CuNiV₄O₁₂ in C2 was studied in DFT-HSE06, where its Λ50 at 300 K (phonon BTE, HSE06) equals 8.6 nm and its Γ_4ph/Γ_total of heat-carrying modes (300 K, BTE, HSE06) equals 19.9 %. Y₄As₃S in I4/mmm was studied in r2SCAN+rVV10, where its volume per atom equals 23.6 Å³ per atom.